Crystal & Symmetry & System & Method & Remark & Result \\
\hline
hexagonal Rh7B3 & P63mc & interstitial fluorine (F_{i}) & r²SCAN & - & binding energy of an extra fluorine atom to the host lattice -0.76 eV; volume change on inserting one F atom 11.3 Å^3; M_tot(host cell + one F atom) − M_tot(host cell) 0.00 Bohr magnetons \\
orthorhombic HfZr3N & Pmn21 & interstitial fluorine (F_{i}) & r²SCAN & - & binding energy of an extra fluorine atom to the host lattice 4.21 eV; volume change on inserting one F atom 4.0 Å^3; M_tot(host cell + one F atom) − M_tot(host cell) 0.00 Bohr magnetons \\
tetragonal GaGe2Sb & I-42d & interstitial fluorine (F_{i}) & r2SCAN+rVV10 & - & binding energy of an extra fluorine atom to the host lattice 2.30 eV; volume change on inserting one F atom 2.7 Å^3; M_tot(host cell + one F atom) − M_tot(host cell) 0.00 Bohr magnetons \\
Sc8C3N & R-3m & interstitial F & r²SCAN & - & binding energy of an extra fluorine atom to the host lattice 5.91 eV; volume change on inserting one F atom -2.6 Å^3; M_tot(host cell + one F atom) − M_tot(host cell) 0.00 Bohr magnetons \\
monoclinic Zr5N2 & C2/c & interstitial fluorine (F_{i}) & r²SCAN & - & binding energy of an extra fluorine atom to the host lattice 4.04 eV; volume change on inserting one F atom 2.1 Å^3; M_tot(host cell + one F atom) − M_tot(host cell) 0.00 Bohr magnetons \\
monoclinic Hf3C2O & C2/m & interstitial fluorine (F_{i}) & r²SCAN & - & binding energy of an extra fluorine atom to the host lattice 2.87 eV; volume change on inserting one F atom 10.8 Å^3; M_tot(host cell + one F atom) − M_tot(host cell) 0.00 Bohr magnetons \\
Ti3NbC & C2/m & interstitial F & r²SCAN & - & binding energy of an extra fluorine atom to the host lattice 4.29 eV; volume change on inserting one F atom 3.7 Å^3; M_tot(host cell + one F atom) − M_tot(host cell) 0.00 Bohr magnetons \\
monoclinic Hf6C5 & C2/m & interstitial fluorine (F_{i}) & r²SCAN & - & binding energy of an extra fluorine atom to the host lattice 4.48 eV; volume change on inserting one F atom 2.3 Å^3; M_tot(host cell + one F atom) − M_tot(host cell) 0.00 Bohr magnetons \\
monoclinic Ti8ON3 & C2/m & interstitial fluorine (F_{i}) & r²SCAN & - & binding energy of an extra fluorine atom to the host lattice 3.24 eV; volume change on inserting one F atom 3.8 Å^3; M_tot(host cell + one F atom) − M_tot(host cell) 0.00 Bohr magnetons \\
hexagonal Hf3Al3C5 & P63/mmc & interstitial fluorine (F_{i}) & r²SCAN & - & binding energy of an extra fluorine atom to the host lattice 1.29 eV; volume change on inserting one F atom 7.8 Å^3; M_tot(host cell + one F atom) − M_tot(host cell) 0.00 Bohr magnetons \\
orthorhombic ordered TiGe0.25Si1.75 & I212121 & interstitial fluorine (F_{i}) & r²SCAN & - & binding energy of an extra fluorine atom to the host lattice 0.61 eV; volume change on inserting one F atom 14.8 Å^3; M_tot(host cell + one F atom) − M_tot(host cell) 0.00 Bohr magnetons \\
Zr8C4O3 & C2/m & interstitial F & PBEsol & - & binding energy of an extra fluorine atom to the host lattice 3.15 eV; volume change on inserting one F atom 3.6 Å^3; M_tot(host cell + one F atom) − M_tot(host cell) 0.00 Bohr magnetons \\
Tb4Pb2C & I4/mmm & interstitial F & r²SCAN & 4f moments left out & binding energy of an extra fluorine atom to the host lattice 4.04 eV; volume change on inserting one F atom 9.1 Å^3; M_tot(host cell + one F atom) − M_tot(host cell) 0.00 Bohr magnetons \\
hexagonal SrAl2O4 & P63 & interstitial fluorine (F_{i}) & r²SCAN & - & binding energy of an extra fluorine atom to the host lattice 1.32 eV; volume change on inserting one F atom -2.4 Å^3; M_tot(host cell + one F atom) − M_tot(host cell) 1 Bohr magnetons \\
Mo3C2 & R-3c & interstitial F & r²SCAN & - & binding energy of an extra fluorine atom to the host lattice 0.97 eV; volume change on inserting one F atom 6.0 Å^3; M_tot(host cell + one F atom) − M_tot(host cell) 0.00 Bohr magnetons \\
Na2CdGe2Se6 & Cc & interstitial F & r2SCAN+rVV10 & with the framework broken & binding energy of an extra fluorine atom to the host lattice 2.13 eV \\
tetragonal CoNiSi4 & P4/mmm & interstitial fluorine (F_{i}) & PBEsol & - & binding energy of an extra fluorine atom to the host lattice -0.31 eV; volume change on inserting one F atom 7.5 Å^3; M_tot(host cell + one F atom) − M_tot(host cell) 0.00 Bohr magnetons \\
tetragonal ScTi2Al5 & I4/mmm & interstitial fluorine (F_{i}) & r²SCAN & - & binding energy of an extra fluorine atom to the host lattice 2.15 eV; volume change on inserting one F atom 11.8 Å^3; M_tot(host cell + one F atom) − M_tot(host cell) 0.60 Bohr magnetons \\
D022 TiAl3 & - & interstitial fluorine (F_{i}) & r²SCAN & - & binding energy of an extra fluorine atom to the host lattice 1.42 eV; volume change on inserting one F atom 13.8 Å^3; M_tot(host cell + one F atom) − M_tot(host cell) 0.00 Bohr magnetons \\
orthorhombic Hf2TaC3 & Pnma & interstitial fluorine (F_{i}) & r²SCAN & with one C atom pushed out of its site, with the framework broken & binding energy of an extra fluorine atom to the host lattice -0.64 eV \\
monoclinic Zr5O2N & C2/c & interstitial fluorine (F_{i}) & r²SCAN & - & binding energy of an extra fluorine atom to the host lattice 3.73 eV; volume change on inserting one F atom 8.3 Å^3; M_tot(host cell + one F atom) − M_tot(host cell) 0.00 Bohr magnetons \\
Ruddlesden–Popper Ba3Zr2O7 & - & interstitial fluorine (F_{i}) & r²SCAN & - & binding energy of an extra fluorine atom to the host lattice 1.97 eV; volume change on inserting one F atom 8.5 Å^3; M_tot(host cell + one F atom) − M_tot(host cell) 1 Bohr magnetons \\
Zr5RuSb2 & I4/mcm & interstitial F & r²SCAN & - & binding energy of an extra fluorine atom to the host lattice 5.03 eV; volume change on inserting one F atom 6.7 Å^3; M_tot(host cell + one F atom) − M_tot(host cell) 0.00 Bohr magnetons \\
rhombohedral Pt3Ge4 & R-3m & interstitial fluorine (F_{i}) & r²SCAN & - & binding energy of an extra fluorine atom to the host lattice 1.53 eV; volume change on inserting one F atom 11.9 Å^3; M_tot(host cell + one F atom) − M_tot(host cell) 0.00 Bohr magnetons \\
orthorhombic Fe2CoSn3 & Cmmm & interstitial fluorine (F_{i}) & r²SCAN & with a doubt in its output & binding energy of an extra fluorine atom to the host lattice 3.56 eV \\
FeCo2B & Pnma & interstitial F & r²SCAN & - & binding energy of an extra fluorine atom to the host lattice -0.61 eV; volume change on inserting one F atom 12.6 Å^3; M_tot(host cell + one F atom) − M_tot(host cell) 0.85 Bohr magnetons \\
triclinic Cu13Ge2 & P-1 & interstitial fluorine (F_{i}) & r²SCAN & - & binding energy of an extra fluorine atom to the host lattice 0.63 eV; volume change on inserting one F atom 16.1 Å^3; M_tot(host cell + one F atom) − M_tot(host cell) 0.00 Bohr magnetons \\
monoclinic Pd3Te4 & C2/m & interstitial fluorine (F_{i}) & r²SCAN & - & binding energy of an extra fluorine atom to the host lattice 1.64 eV; volume change on inserting one F atom 12.1 Å^3; M_tot(host cell + one F atom) − M_tot(host cell) 0.00 Bohr magnetons \\
cubic ordered InAs0.75P0.25 & P-43m & interstitial fluorine (F_{i}) & r2SCAN+rVV10 & may include the filling of a band & binding energy of an extra fluorine atom to the host lattice 2.48 eV \\
MoPd12 & Im-3 & interstitial F & r²SCAN & - & binding energy of an extra fluorine atom to the host lattice 0.46 eV; volume change on inserting one F atom 11.7 Å^3; M_tot(host cell + one F atom) − M_tot(host cell) 0.00 Bohr magnetons \\
MoPt3Si4 & Pnma & interstitial F & r²SCAN & - & binding energy of an extra fluorine atom to the host lattice -0.12 eV; volume change on inserting one F atom 15.2 Å^3; M_tot(host cell + one F atom) − M_tot(host cell) 0.00 Bohr magnetons \\
Y4ZnSi3 & Pmm2 & interstitial F & r²SCAN & - & binding energy of an extra fluorine atom to the host lattice 4.92 eV; volume change on inserting one F atom 5.8 Å^3; M_tot(host cell + one F atom) − M_tot(host cell) -0.12 Bohr magnetons \\